hybrid DFT (HSE06) gives interstitial Ir in β-Si3N4 in P63/m (charge +2, spin 1/2, about Ci symmetry) a net spin on all the Ir atoms of 0.74 electrons, a net spin on all the N atoms of 0.26 electrons and a net spin on all the Si atoms of 0.00 electrons. hybrid DFT (HSE06) predicts that an iridium-on-zirconium substitution in m-zirconium oxide (q = +3, S = 2, approximate C1 symmetry) has a net spin on all the Ir atoms of 1.62 electrons, a net spin on all the O atoms of 2.40 electrons and a net spin on all the Zr atoms of -0.02 electrons.